Calculated properties

the reaction AlI3* → AlI2* + I* on Al/Rh-terminated RhAl(110) was studied in r2SCAN+rVV10//rev-vdW-DF2 (remark: the same calculation in rev-vdW-DF2 missed its lab check; it probably has a faster way to split; no saddle, as the path falls straight to the products; the top lies below the separated reactants or products), where its energy of the proposed path's top above the adsorbed reactant equals -0.06 eV. Within r2SCAN+rVV10, the band of the antisymmetric Ga-C stretch of CH2 bonded to C and Ga (one mode per cell) at the reacting site after the step O-H* + GaEt3 → O-GaEt2* + C2H6 on HfO2(-111) (monoclinic, hydroxylated, terminal OH 2.3/nm², bridging OH 2.3/nm²) (1.3 nm² supercell) (remark: the product may have lower forms) is found to have a mean length of the stretching bonds of 1.976 Å and a Cartesian force constant between the bond's two atoms (along the bond) of 11.2 eV/Å². Within r2SCAN on HSE06 geometries, Cu incorporated on the B sublattice in cubic boron nitride (charge 0, spin 1, about C2v symmetry, nucleus: B with 4 N at 1.54 to 1.57 Å, 2.59 Å from the atom with the most spin, mean of 2 alike) is found to have a quadrupole coupling eQVzz/h of ¹¹B of -0.20 MHz and a net spin on the atom (in its Voronoi cell) of 0.000 electrons. Within rev-vdW-DF2, the band of the umbrella of CH3 bonded to C (mixed with the antisymmetric deformation of CH3 bonded to C; one mode per cell) at the reacting site before the step Et* + H* → C2H6 (earlier: C2H6 dissociates at a bond to H) on bare Rh(111) (1.0 nm² cell) (remark: not checked against measurements) is found to have an infrared intensity (per cell, field normal to the surface) of 2.2 km/mol. Within DFT (PBEsol), diffusion of the interstitial N in bulk MnP-type NiSi (remark: not checked against measurements) is found to have a migration barrier of 0.74 eV. Within HSE06 on r2SCAN geometries, an O atom (bonded to 2 In and 2 Ga at 1.89 to 2.42 Å) in amorphous InGaO_x (In/Ga = 2/1) (sample 8, generated by quenching, no defect introduced) (remark: such values missed their lab check; a learned potential made the glass) is found to have a quadrupole coupling C_Q of ¹⁷O of 2.50 MHz. the N_Si substitutional defect near the nitrided SiO2/4H-SiC(11-20) interface (interface 1, depth 2.3 Å on the 4H-SiC side) was studied in hybrid DFT (HSE06) (remark: one site in one model; shallow levels aren't counted; includes a wider rearrangement of the stack), where its stable charge with the Fermi level at the VBM of 4H-SiC equals 1 e and its stable charge with the Fermi level at the CBM of 4H-SiC equals 0.00 e. an individual Zn adatom at the Au(111) B-step with triangular microfacets was studied in transition-state theory on PBEsol with r2SCAN+rVV10's prefactor (remark: the same calculation in r2SCAN+rVV10 missed its lab check on barriers), where its rate per path of hopping on the terrace (25 °C) equals 2e+10 s⁻¹ and its rate per path of hopping on the terrace (100 °C) equals 4.9e+10 s⁻¹. A Zn atom (bonded to 5 O; 3.46 Å from the defect) at interstitial H (charge -1; as a hydroxyl; nearest metals Ga at 2.4 Å, In at 2.5 Å, Ga at 2.5 Å, Zn at 2.6 Å and Zn at 2.6 Å) in amorphous phase of In-Ga-Zn-O with 5:1:6 cation stoichiometry was studied in LAK on r2SCAN geometries (remark: such values missed their lab check; a learned potential made the glass; it may ionize in a larger cell; metals trap two of the electrons, and in HSE06 such forms are almost never as stable as charge +1; includes a lasting rearrangement of the glass), where its quadrupole coupling C_Q of ⁶⁷Zn equals -26.5 MHz. A P antisite on the In site next to Si incorporated on the In sublattice in indium monophosphide (InP) (charge +2, spin 1/2, about Cs symmetry, nucleus: In with 4 P at 2.54 to 2.63 Å, 6.7 Å from the atom with the most spin) was studied in DD-PBE0 on HSE06 geometries, where its net spin on the atom (in its Voronoi cell) equals 0.026 electrons. Within r2SCAN+rVV10//rev-vdW-DF2, CH2* on Al-terminated NiAl(100) (remark: the same calculation in rev-vdW-DF2 missed its lab check) is found to have a formation energy (against CH4(g) and H2(g)) of 0.13 eV. Os incorporated on the Ti sublattice in tetragonal strontium titanium trioxide (charge 0, spin 1, about C1 symmetry, nucleus: Ti with 6 O at 1.89 to 2.02 Å, 3.94 Å from the atom with the most spin) was studied in DD-PBE0 on HSE06 geometries (remark: some of the distortion may be the host's own), where its net spin on the atom (in its Voronoi cell) equals 0.019 electrons. Within binary-encounter-Bethe (BEB) theory on G0W0 levels//ωB97X-D3(BJ), gaseous Ti(SiMe3)(OMe)3 (name: trimethoxo(trimethylsilyl)titanium) (remark: not checked against measurements) is found to have a total electron-impact ionization cross section at 50 eV of 30.9 Å², a total electron-impact ionization cross section at 70 eV of 32.8 Å², a total electron-impact ionization cross section at 100 eV of 32.0 Å², a total electron-impact ionization cross section at 200 eV of 25.5 Å², a total electron-impact ionization cross section at 500 eV of 15.1 Å² and a total electron-impact ionization cross section at 1000 eV of 9.15 Å². Within HSE06//r2SCAN+rVV10, a single F adatom on bare GaAs(110) (remark: the same calculation in r2SCAN+rVV10 missed its lab check on barriers) is found to have a hopping diffusion barrier in the second easiest direction of 1.574 eV. Ge-O bond breaking by H3PO4(aq) in GeO2 modeled as a Ge(OH)3-OGe(OH)3 cluster (explicit solvation by 4 further H2O, 1 mol dm⁻³ etchant, by an associative mechanism) was studied in LC-ωPBE-D3(BJ)/SMD//B3LYP-D4 (remark: this method missed its lab check), where its Gibbs energy of the product complex relative to the separated reactants (25 °C) equals 16.3 kJ/mol. Within PBE0-D3(BJ) on r2SCAN+rVV10 geometries, the reaction Zr-O + CH3OH → Zr-OCH3 + H-O of one molecule with one Zr-O bond in ZrO2 glass (scission of a representative 2.05 Å bond, with 6 O around the attacked zirconium and 3 Zr around the leaving oxygen, whose other bonds lie 99° and 125° from it) (remark: the same calculation in r2SCAN+rVV10 missed its lab check on reaction energies; a learned potential made the glass; other bonds change too; the search is unsure in glasses with a metal; the molecule splits at another bond first) is found to have a reaction energy (from the free gas and the empty glass, negative if favourable) of 2.31 eV. An O atom (bonded to 3 In; 3.53 Å from the defect) at interstitial H (charge -1; as H on metal; nearest metals In at 1.9 Å, In at 2.0 Å, In at 2.8 Å, In at 3.0 Å and In at 3.3 Å) in amorphous In2O3 was studied in DFT (r2SCAN) (remark: not checked against measurements; a learned potential made the glass; usually not the lowest form at this charge; without the cell's charged background, about 0.2 eV higher per unit of positive charge; with the core hole its sign may differ), where its initial-state O 1s binding-energy shift (relative to its element's mean in the defect-free film) equals -1.09 eV and its initial-state O 1s binding-energy shift (relative to the same atom without the defect) equals -0.14 eV. Within r2SCAN+rVV10, the band of the bend of OH bonded to Si (the higher in wavenumber of 2 such; one mode per cell) at the reacting site after the step O-H* + O-Hf(OH)3* → (O)2Hf(OH)2* + H2O (earlier: HfCl4 binds at O-H and loses Cl as HCl, then H2O replaces the grafted group's Cl with OH, releasing HCl (three times)) on amorphous SiO2 surface with 4.1 OH groups per nm² (1.5 nm² supercell) (remark: such values missed their lab check in r2SCAN+rVV10; one small patch, and a learned potential made the glass; the product may have lower forms) is found to have a harmonic wavenumber of 1130 cm-1 and a harmonic wavenumber with D in place of H of 828 cm-1. the aqueous cleavage of the Zn-O bond of Zn(OH)(H2O)2-OSn(OH)3 (a cluster model of an oxide of In, Ga, Zn or Sn, such as IGZO or ITO) by water (3 further explicit waters, in pure water, hydrolysis) was studied in LC-ωPBE-D3(BJ)/SMD//B3LYP-D4 (remark: this method missed its lab check; includes the metal's uptake of water; the metal may hold too few waters; forms with a further bridge, which can be much lower, were left out), where its Gibbs energy of the reactant complex relative to the separated reactants (25 °C) equals -98.2 kJ/mol, its Gibbs energy of the transition state relative to the separated reactants (Zn-O breaks, 25 °C) equals -64.0 kJ/mol and its Gibbs energy of the product complex relative to the separated reactants (25 °C) equals -71.8 kJ/mol. vacant O site near the boundary between Al2SiO5 and GaN(0001) (d = 5.0 Å into a-Al2SiO5 from interface 1 (GaN Ga face (0001) / Al2SiO5), site bonded to 2×Al + 1×Si) was studied in TASK (remark: one site in one model; not converged with the cell's size; a lower structure may be missing; the same calculation in HSE06 missed its lab check), where its transition level above valence band of GaN (+2/0) equals 2.32 eV. Within PBEsol on HSE06 geometries, Hg incorporated on the Ge sublattice in rutile germanium(IV) oxide in P42/mnm (charge 0, spin 1, about D2h symmetry, nucleus: O with 2 Ge at 1.84 Å and 1 Hg at 2.06 Å, 2.06 Å from the atom with the most spin, mean of 2 alike) is found to have an isotropic ¹⁷O hyperfine coupling a of -42.5 MHz, an axial ¹⁷O hyperfine coupling b (A∥ = a + 2b) of -14.6 MHz, a quadrupole coupling eQVzz/h of ¹⁷O of 8.90 MHz and a net spin on the atom (in its Voronoi cell) of 0.174 electrons. the cleavage of the Si–N bond of the silicon nitride cluster model Si(NH2)3-N(SiH3)2 by HCl in aqueous solution (3 additional explicit water molecules, 1 M preassociated etchant, direct pathway without adduct formation) was studied in ωB97M-V/C-PCM//B3LYP-D4 (remark: this method missed its lab check; another of the molecules may react from a side branch more easily; ωB97M-V's Si-N barriers are far below those from measured etch rates), where its Gibbs energy barrier at 25 °C (largest rise from the reactants or any minimum reached first) equals 93.6 kJ/mol and its log10 of the Eyring rate per bond in s⁻¹ (25 °C, 1 mol/L of preassociated etchant) equals -3.6. An O atom (of a hydroxyl; neighbours Ga at 1.87 Å (which has 4 O), Ga at 2.29 Å (5 O); H at 0.969 Å; 0.97 Å from the defect) at interstitial H (charge -1; as a hydroxyl; nearest metals Ga at 2.4 Å, Ga at 2.6 Å, Ga at 2.7 Å, Ga at 2.7 Å and Ga at 2.8 Å) in amorphous InGaO_x (In/Ga = 1/5) was studied in HSE06 ΔSCF on r2SCAN geometries (remark: a learned potential made the glass; metals trap two of the electrons, and in HSE06 such forms are almost never as stable as charge +1; without the cell's charged background, about 0.2 eV higher per unit of positive charge), where its core-level O 1s binding-energy shift (relative to its element's mean in the defect-free film) equals 1.13 eV. Mg incorporated on the Ga sublattice next to Si incorporated on the Ga sublattice in gallium mononitride (GaN) (charge 0, C1 symmetry, local vibrational mode: the 6th highest of 9, mostly of atoms other than the defect's Si, in a phonon gap) was studied in DFT (r2SCAN) (remark: its lab check passed, but had no case like this), where its harmonic wavenumber equals 514 cm-1.